Crystal, Space group, Theory, Remark, Maximum zone-center phonon frequency (no LO-TO splitting) [cm^-1]
CuSr2Si, #160, DFT (PBEsol), without LO-TO splitting, 283
Ag3LiCl4, #121, MACE-MPA-0+D3(BJ) (machine-learned potential), without LO-TO splitting, 350
Rh3Ir4, #139, DFT (PBEsol), without LO-TO splitting, 225
NbZrSi, #62, PET-OMAD-S (machine-learned potential), without LO-TO splitting, 378